Calculated properties

According to transition-state theory with Eckart tunneling on PW6B95-D3(BJ)//ωB97X-D3(BJ), the gas-phase silylation reaction SiH(CH3)3 + SiH4 → CH3Si(CH3)2SiH3 + H2 (remark: not checked against measurements) has a log₁₀ of the rate coefficient in cm³ molecule⁻¹ s⁻¹ at 100 °C in the high-pressure limit of -53.2, a log₁₀ of the rate coefficient in cm³ molecule⁻¹ s⁻¹ at 200 °C in the high-pressure limit of -44.6, a log₁₀ of the rate coefficient in cm³ molecule⁻¹ s⁻¹ at 300 °C in the high-pressure limit of -38.9 and a log₁₀ of the rate coefficient in cm³ molecule⁻¹ s⁻¹ at 400 °C in the high-pressure limit of -34.9. According to transition-state theory with Eckart tunneling on PW6B95-D3(BJ)//ωB97X-D3(BJ), the gas-phase ligand exchange NiCp2 + AlCl3 → NiCpCl + AlCpCl2 (remark: not checked against measurements; in ωB97M-V at 300 °C it's limited by the products' separation, so only an upper bound; overstated, as the saddle lies below the reactants) has a log₁₀ of the rate coefficient in cm³ molecule⁻¹ s⁻¹ at 100 °C in the high-pressure limit of -15.5, a log₁₀ of the rate coefficient in cm³ molecule⁻¹ s⁻¹ at 200 °C in the high-pressure limit of -13.9, a log₁₀ of the rate coefficient in cm³ molecule⁻¹ s⁻¹ at 300 °C in the high-pressure limit of -13.0 and a log₁₀ of the rate coefficient in cm³ molecule⁻¹ s⁻¹ at 400 °C in the high-pressure limit of -12.7. According to transition-state theory with Eckart tunneling on ωB97M-V//ωB97X-D3(BJ), the gas-phase reaction Hf(CH3)2Cp2 + Si(OH)(CH3)(OSiH3)2 → Hf(OSi(CH3)(OSiH3)2)(CH3)Cp2 + CH4 (second reactant: a molecular model of a silanol beside a methyl; surface modeled: a low-k organosilicate) (remark: not checked against measurements; overstated, as the saddle lies below the reactants) has a log₁₀ of the rate coefficient in cm³ molecule⁻¹ s⁻¹ at 100 °C in the high-pressure limit of -19.0, a log₁₀ of the rate coefficient in cm³ molecule⁻¹ s⁻¹ at 200 °C in the high-pressure limit of -18.9, a log₁₀ of the rate coefficient in cm³ molecule⁻¹ s⁻¹ at 300 °C in the high-pressure limit of -18.8 and a log₁₀ of the rate coefficient in cm³ molecule⁻¹ s⁻¹ at 400 °C in the high-pressure limit of -18.7. At the transition-state theory with Eckart tunneling on CCSD(T)//ωB97X-D3(BJ) level, the gas-phase reaction HF + SiH(NH2)3 → H2 + SiF(NH2)3 (second reactant: a molecular model of a hydride on nitride; surface modeled: silicon nitride) (remark: not checked against measurements) shows a log₁₀ of the rate coefficient in cm³ molecule⁻¹ s⁻¹ at 100 °C in the high-pressure limit of -26.9, a log₁₀ of the rate coefficient in cm³ molecule⁻¹ s⁻¹ at 200 °C in the high-pressure limit of -24.2, a log₁₀ of the rate coefficient in cm³ molecule⁻¹ s⁻¹ at 300 °C in the high-pressure limit of -22.3 and a log₁₀ of the rate coefficient in cm³ molecule⁻¹ s⁻¹ at 400 °C in the high-pressure limit of -21.0. At the transition-state theory with Eckart tunneling on PBE0-D3(BJ)//ωB97X-D3(BJ) level, the gas-phase reaction MoCl4 + CH3OH → Mo(CH3O)Cl3 + HCl (remark: the same calculation in ωB97M-V missed its lab check on rates) shows a log₁₀ of the rate coefficient in cm³ molecule⁻¹ s⁻¹ at 100 °C in the high-pressure limit of -13.5, a log₁₀ of the rate coefficient in cm³ molecule⁻¹ s⁻¹ at 200 °C in the high-pressure limit of -13.5, a log₁₀ of the rate coefficient in cm³ molecule⁻¹ s⁻¹ at 300 °C in the high-pressure limit of -13.4 and a log₁₀ of the rate coefficient in cm³ molecule⁻¹ s⁻¹ at 400 °C in the high-pressure limit of -13.3. According to transition-state theory with Eckart tunneling on ωB97M-V//ωB97X-D3(BJ), the gas-phase reaction HfCpCl3 + SiH3OH → Hf(OSiH3)CpCl2 + HCl (second reactant: a molecular model of a lone silanol, in its smallest model; surface modeled: silica) (remark: not checked against measurements) has a log₁₀ of the rate coefficient in cm³ molecule⁻¹ s⁻¹ at 100 °C in the high-pressure limit of -16.9, a log₁₀ of the rate coefficient in cm³ molecule⁻¹ s⁻¹ at 200 °C in the high-pressure limit of -16.6, a log₁₀ of the rate coefficient in cm³ molecule⁻¹ s⁻¹ at 300 °C in the high-pressure limit of -16.4 and a log₁₀ of the rate coefficient in cm³ molecule⁻¹ s⁻¹ at 400 °C in the high-pressure limit of -16.3. At the transition-state theory with Eckart tunneling on r2SCAN-D4//ωB97X-D3(BJ) level, the gas-phase protolysis WH2Cp2 + CH3OH → WH2(CH3O)Cp + CpH (remark: the same calculation in ωB97M-V missed its lab check on rates; part of the path wasn't followed, so the barrier may be higher) shows a log₁₀ of the rate coefficient in cm³ molecule⁻¹ s⁻¹ at 100 °C in the high-pressure limit of -31.0, a log₁₀ of the rate coefficient in cm³ molecule⁻¹ s⁻¹ at 200 °C in the high-pressure limit of -27.5, a log₁₀ of the rate coefficient in cm³ molecule⁻¹ s⁻¹ at 300 °C in the high-pressure limit of -25.2 and a log₁₀ of the rate coefficient in cm³ molecule⁻¹ s⁻¹ at 400 °C in the high-pressure limit of -23.6. At the transition-state theory with Eckart tunneling on ωB97M-V//ωB97X-D3(BJ) level, the gas-phase reaction SiCl(CH3)3 + HOSiH2OSiH2OH → Si(CH3)3(OSiH2OSiH2OH) + HCl (second reactant: a molecular model of a pair of neighbouring silanols; surface modeled: silica) (remark: not checked against measurements; a proton relay through the neighboring OH wasn't searched, and can be far lower) shows a log₁₀ of the rate coefficient in cm³ molecule⁻¹ s⁻¹ at 100 °C in the high-pressure limit of -28.3, a log₁₀ of the rate coefficient in cm³ molecule⁻¹ s⁻¹ at 200 °C in the high-pressure limit of -25.8, a log₁₀ of the rate coefficient in cm³ molecule⁻¹ s⁻¹ at 300 °C in the high-pressure limit of -24.2 and a log₁₀ of the rate coefficient in cm³ molecule⁻¹ s⁻¹ at 400 °C in the high-pressure limit of -23.0. At the transition-state theory with Eckart tunneling on PW6B95-D3(BJ)//ωB97X-D3(BJ) level, the gas-phase abstraction TaH3Cp2 + H → TaH2Cp2 + H2 (remark: not checked against measurements; strong spin-orbit coupling is left out) shows a log₁₀ of the rate coefficient in cm³ molecule⁻¹ s⁻¹ at 100 °C in the high-pressure limit of -9.8, a log₁₀ of the rate coefficient in cm³ molecule⁻¹ s⁻¹ at 200 °C in the high-pressure limit of -9.8, a log₁₀ of the rate coefficient in cm³ molecule⁻¹ s⁻¹ at 300 °C in the high-pressure limit of -9.8 and a log₁₀ of the rate coefficient in cm³ molecule⁻¹ s⁻¹ at 400 °C in the high-pressure limit of -9.8. According to transition-state theory with Eckart tunneling on PW6B95-D3(BJ)//ωB97X-D3(BJ), the metathesis reaction MoO2I2 + Zn(C2H5)2 → MoO2(C2H5)I + Zn(C2H5)I in the gas phase (remark: not checked against measurements) has a log₁₀ of the rate coefficient in cm³ molecule⁻¹ s⁻¹ at 100 °C in the high-pressure limit of -15.9, a log₁₀ of the rate coefficient in cm³ molecule⁻¹ s⁻¹ at 200 °C in the high-pressure limit of -16.0, a log₁₀ of the rate coefficient in cm³ molecule⁻¹ s⁻¹ at 300 °C in the high-pressure limit of -16.0 and a log₁₀ of the rate coefficient in cm³ molecule⁻¹ s⁻¹ at 400 °C in the high-pressure limit of -16.0. According to transition-state theory with Eckart tunneling on r2SCAN-D4//ωB97X-D3(BJ), the gas-phase reaction Hf(N(CH3)2)3Cp + SiH(NH2)3 → HfH(N(CH3)2)2Cp + Si(NH2)3(N(CH3)2) (second reactant: a molecular model of a hydride on nitride; surface modeled: silicon nitride) (remark: not checked against measurements) has a log₁₀ of the rate coefficient in cm³ molecule⁻¹ s⁻¹ at 100 °C in the high-pressure limit of -23.2, a log₁₀ of the rate coefficient in cm³ molecule⁻¹ s⁻¹ at 200 °C in the high-pressure limit of -22.1, a log₁₀ of the rate coefficient in cm³ molecule⁻¹ s⁻¹ at 300 °C in the high-pressure limit of -21.3 and a log₁₀ of the rate coefficient in cm³ molecule⁻¹ s⁻¹ at 400 °C in the high-pressure limit of -20.8. According to transition-state theory with Eckart tunneling on PW6B95-D3(BJ)//ωB97X-D3(BJ), the gas-phase silylation reaction SnCl4 + SiHCl3 → Sn(SiCl3)Cl3 + HCl (remark: not checked against measurements) has a log₁₀ of the rate coefficient in cm³ molecule⁻¹ s⁻¹ at 100 °C in the high-pressure limit of -43.2, a log₁₀ of the rate coefficient in cm³ molecule⁻¹ s⁻¹ at 200 °C in the high-pressure limit of -37.2, a log₁₀ of the rate coefficient in cm³ molecule⁻¹ s⁻¹ at 300 °C in the high-pressure limit of -33.2 and a log₁₀ of the rate coefficient in cm³ molecule⁻¹ s⁻¹ at 400 °C in the high-pressure limit of -30.4. At the transition-state theory with Eckart tunneling on PBE0-D3(BJ)//ωB97X-D3(BJ) level, the gas-phase reaction MoO2I2 + HCl → MoO2ClI + HI (remark: the same calculation in ωB97M-V missed its lab check on rates) shows a log₁₀ of the rate coefficient in cm³ molecule⁻¹ s⁻¹ at 100 °C in the high-pressure limit of -20.5, a log₁₀ of the rate coefficient in cm³ molecule⁻¹ s⁻¹ at 200 °C in the high-pressure limit of -18.9, a log₁₀ of the rate coefficient in cm³ molecule⁻¹ s⁻¹ at 300 °C in the high-pressure limit of -17.9 and a log₁₀ of the rate coefficient in cm³ molecule⁻¹ s⁻¹ at 400 °C in the high-pressure limit of -17.1. According to transition-state theory with Eckart tunneling on CCSD(T)//ωB97X-D3(BJ), the formation of RhH2(NH2)(CO)3 from RhH(CO)3 and NH3 by gas-phase oxidative addition (remark: the same calculation in ωB97M-V missed its lab check on rates; may be far slower at low pressure; its basis overbinds saddles with such heavy atoms, so the barrier is probably too low) has a log₁₀ of the rate coefficient in cm³ molecule⁻¹ s⁻¹ at 100 °C in the high-pressure limit of -33.1, a log₁₀ of the rate coefficient in cm³ molecule⁻¹ s⁻¹ at 200 °C in the high-pressure limit of -28.9, a log₁₀ of the rate coefficient in cm³ molecule⁻¹ s⁻¹ at 300 °C in the high-pressure limit of -26.1 and a log₁₀ of the rate coefficient in cm³ molecule⁻¹ s⁻¹ at 400 °C in the high-pressure limit of -24.1. At the transition-state theory with Eckart tunneling on PW6B95-D3(BJ)//ωB97X-D3(BJ) level, the metathesis reaction SiHCl3 + BH3 → SiH2Cl2 + BH2Cl in the gas phase (remark: not checked against measurements) shows a log₁₀ of the rate coefficient in cm³ molecule⁻¹ s⁻¹ at 100 °C in the high-pressure limit of -18.9, a log₁₀ of the rate coefficient in cm³ molecule⁻¹ s⁻¹ at 200 °C in the high-pressure limit of -17.7, a log₁₀ of the rate coefficient in cm³ molecule⁻¹ s⁻¹ at 300 °C in the high-pressure limit of -16.9 and a log₁₀ of the rate coefficient in cm³ molecule⁻¹ s⁻¹ at 400 °C in the high-pressure limit of -16.3. According to transition-state theory with Eckart tunneling on r2SCAN-D4//ωB97X-D3(BJ), the gas-phase reaction HfI4 + C6H5OH → Hf(OC6H5)I3 + HI (second reactant: a molecular model of a phenolic hydroxyl; surface modeled: an oxidised carbon mask, or a resist) (remark: not checked against measurements) has a log₁₀ of the rate coefficient in cm³ molecule⁻¹ s⁻¹ at 100 °C in the high-pressure limit of -15.5, a log₁₀ of the rate coefficient in cm³ molecule⁻¹ s⁻¹ at 200 °C in the high-pressure limit of -15.3, a log₁₀ of the rate coefficient in cm³ molecule⁻¹ s⁻¹ at 300 °C in the high-pressure limit of -15.1 and a log₁₀ of the rate coefficient in cm³ molecule⁻¹ s⁻¹ at 400 °C in the high-pressure limit of -15.0.